Calculated properties

HSE06 predicts that Hg4Mg2Te5Se in Cm, No. 8 has a formation energy per atom of -0.56 eV per atom.